clean TiN (100) facet, H2 adsorbed on a full inhibitor layer of thiophene (bound by thiophene → C4H3S* + ½ H2; 3.9 per nm²), 1.78 nm² periodic slab, gas held at 10 Pa; transition-state theory on optB88-vdW//r2SCAN+rVV10 (remark: r2SCAN+rVV10 missed its lab check on layers' densities and losses); log10 of the equilibrium fractional coverage by the intact molecule at 250 °C, ignoring reactions: -8.6
amorphous HfO2 with 6.7×10¹⁴ OH/cm², reaction O-H* + Hf(NMe2)4 → O-Hf(NMe2)3* + HNMe2 (Hf(NMe2)4 = tetrakis(dimethylamido)hafnium) at a full inhibitor layer of FC6H4NH2 (bound by FC6H4NH2 + OH* → C6H5NF* + H2O; 3.3 per nm²), 1.19 nm² periodic slab, gas held at 10 Pa; transition-state theory on r2SCAN+rVV10 (remark: not checked against measurements; a surface atom is drawn up, over an unknown barrier; from a constrained structure, not a true saddle; one patch of a glass that a learned potential made; the inhibitors move aside, over an unknown barrier; with estimated vibrations); Arrhenius Ea of the reaction from the adsorbed state at 250 °C: 1.06 eV; log₁₀ of the Arrhenius prefactor for the surface reaction starting from the adsorbed state, in s⁻¹, at 250 °C: 9.9; log10 of the rate constant from the adsorbed state in s⁻¹ at 250 °C: -0.3; log10(k_−1/s⁻¹) for the reverse step at 250 °C: 9.0; log10 of the reaction probability at 250 °C: -12.2
W(110) (clean surface), reaction [C2H5O]* + Mo(cht)(CO)3 → [C2H5O]Mo(cht)(CO)2* + CO (Mo(cht)(CO)3 = tricarbonyl(cycloheptatriene)molybdenum) at a full inhibitor layer of ethanol (bound by EtOH → C2H5O* + ½ H2; 6.7 per nm²), 1.48 nm² periodic slab, gas held at 10 Pa; transition-state theory on optB88-vdW//r2SCAN+rVV10 (remark: not checked against measurements; from a constrained structure, not a true saddle; the final products' energy is unknown; with estimated vibrations); lg(r_net / s⁻¹) per site, competing pathways excluded, T = 150 °C: -51.5; lg(r_net / s⁻¹) per site, competing pathways excluded, T = 250 °C: -42.5; lg(r_net / s⁻¹) per site, competing pathways excluded, T = 350 °C: -36.4
Pt(111) (clean surface), reaction HfCp(NMe2)3 → Hf(NMe2)3* + C5H5* (HfCp(NMe2)3 = (cyclopentadienyl)tris(dimethylamido)hafnium), 1.07 nm² periodic slab, gas held at 10 Pa; transition-state theory on rev-vdW-DF2//r2SCAN+rVV10 (remark: this method missed its lab check on sticking probabilities; a lower path may exist; crowded by its periodic images; its electronic state is in doubt; with estimated vibrations); log10 of the rate constant from the adsorbed state in s⁻¹ at 250 °C: 3.2
Cu(111) (clean surface), (cyclopentadienyl)tris(dimethylamido)hafnium adsorbed on a full inhibitor layer of thiophene (bound by thiophene → C4H3S* + ½ H2; 4.7 per nm²), slab cell with a surface area of 1.48 nm²; r2SCAN+rVV10; smallest adsorbate–inhibitor H–H separation: 2.24 angstrom; height of the precursor Hf atom above the topmost heavy atom of the undisturbed layer: 3.7 angstrom; Bader net charge of the adsorbate: -0.01 e
a-Si3N4 slab terminated by NH2 (4.3 nm⁻²) and NH (4.3 nm⁻²), reaction N-H* + Co(iPr-amd)2 → N-Co(iPr-amd)* + HiPr-amd (Co(iPr-amd)2 = bis(N,N'-diisopropylacetamidinato)cobalt), 2.33 nm² periodic slab, gas held at 10 Pa; transition-state theory on ωB97M-V//r2SCAN+rVV10 (remark: not checked against measurements; its edge-sharing tetrahedra may be unusually reactive; one patch of a glass that a learned potential made; the slab has a lower form); Ea,des of the gaseous product at 250 °C (Arrhenius): 1.04 eV; log10 of the rate coefficient for desorption of the gaseous product in s⁻¹ at 250 °C: 9.3
Ru(0001) (clean surface), reaction NiCp2 → C10H9Ni* + H* (by C-H scission; NiCp2 = bis(cyclopentadienyl)nickel) at a full inhibitor layer of aniline (bound by aniline → C6H6N* + ½ H2; 1.9 per nm²), less one molecule per cell,, slab cell with a surface area of 1.57 nm²; optB88-vdW//r2SCAN+rVV10 (remark: not checked against measurements; a higher saddle may lie on the way); transition-state level, with the zero of energy at the separated reactants: -2.62 eV; transition-state energy relative to the adsorbed state: 0.34 eV; transition-state destabilization by the inhibitor (positive if raised), inhibited minus uninhibited surface at their respective best sites: 0.61 eV
amorphous SiO2 with 4.1×10¹⁴ OH/cm², reaction [C8H17O3P]H* + Ru(EtCp)2 → [C8H17O3P]Ru(EtCp)* + EtCpH (Ru(EtCp)2 = bis(ethylcyclopentadienyl)ruthenium) at a full inhibitor layer of octylphosphonic acid (bound by OctPO3H2 + OH* → PC8H18O3* + H2O; 4.1 per nm²), less one molecule per cell,, 1.45 nm² periodic slab, gas held at 10 Pa; transition-state theory on r2SCAN+rVV10 (remark: not checked against measurements; one patch of a glass that a learned potential made; the reference layer relaxed to a lower form; the separated products may be too high; the slab has a lower form; with estimated vibrations); Ea,des of the gaseous product at 250 °C (Arrhenius): 1.58 eV; base-10 logarithm of the Arrhenius A factor for release of the gaseous product from the surface, in s⁻¹, at 250 °C: 20.5; log10 of the rate coefficient for desorption of the gaseous product in s⁻¹ at 250 °C: 5.2
bare amorphous Al2O3 substrate, reaction [C6H5N]H* + Ru(EtCp)2 → [C6H5N]Ru(EtCp)* + EtCpH (Ru(EtCp)2 = bis(ethylcyclopentadienyl)ruthenium) at a full inhibitor layer of aniline (bound by aniline → C6H6N* + H*; 2.7 per nm²), less one molecule per cell,, 1.11 nm² periodic slab, gas held at 10 Pa; transition-state theory on r2SCAN+rVV10 (remark: not checked against measurements; crowded by its periodic images; one patch of a glass that a learned potential made; with estimated vibrations); lg(r_net / s⁻¹) per site, competing pathways excluded, T = 150 °C: -30.2; lg(r_net / s⁻¹) per site, competing pathways excluded, T = 250 °C: -24.3; lg(r_net / s⁻¹) per site, competing pathways excluded, T = 350 °C: -20.5
Si(100)(2×1) saturated with one NH2/H pair per dimer (all NH2 on one side of the row), reaction Si-H* + Ru(dmbd)(CO)3 → Si-Ru(CO)3(dmbd·H)* (Ru(dmbd)(CO)3 = tricarbonyl(2,3-dimethylbutadiene)ruthenium), 1.18 nm² periodic slab, gas held at 10 Pa; transition-state theory on r2SCAN+rVV10 (remark: this method missed its lab check on sticking probabilities; the saddle may be that of another motion; with estimated vibrations); log₁₀ of the Arrhenius prefactor for the surface reaction starting from the adsorbed state, in s⁻¹, at 250 °C: 12.4; log10 of the rate constant from the adsorbed state in s⁻¹ at 250 °C: -2.9
Si(110) surface with a single H on each top-layer Si atom versus an amorphous SiO2 surface with 4.1 OH per nm², initial uptake of tetrakis(ethylmethylamido)hafnium with no inhibitor, precursor pressure at the surface 10 Pa; transition-state theory on HSE06-D3(BJ)//r2SCAN+rVV10 (no better than guessing on published processes) (remark: r2SCAN+rVV10 missed its lab check on sticking probabilities; first steps on ideal surfaces, not a film's selectivity; one patch of a glass that a learned potential made; the slab has a lower form; this approach missed its lab check on selectivity; uptake on H-terminated Si(110) may be too high; uptake on SiO2 may be too high); log₁₀ of the ratio of uptake rates, H-terminated Si(110) to SiO2, at 150 °C: -5.5; log₁₀ of the ratio of uptake rates, H-terminated Si(110) to SiO2, at 250 °C: -5.7; log₁₀ of the ratio of uptake rates, H-terminated Si(110) to SiO2, at 350 °C: -5.8
bare cubic TaN(100), distorted, tris(acetylacetonato)ruthenium adsorbed, 1.54 nm² cell; rev-vdW-DF2//r2SCAN+rVV10 (remark: not checked against measurements; a structure isn't fully relaxed; crowded by its periodic images; its electronic state is in doubt; the adsorbed molecule has a nearly broken bond; the ideal slab's distortion is peculiar to this cell); non-dissociative adsorption energy (negative if bound): -6.11 eV